Q: What does DFT-PBEsol give for LiFeBr4 (space group I-4)?
A: The stiffness matrix element C33 is 11.49 GPa, the stiffness matrix element C44 is 5.02 GPa, the highest spin magnetic moment among all atomic sites is 3.662 μ_B, the Poisson's ratio from the Hill-averaged bulk and shear moduli is 0.263, the longitudinal acoustic velocity (polycrystalline average) is 1.696 km/s and the polycrystalline transverse sound velocity is 0.961 km/s.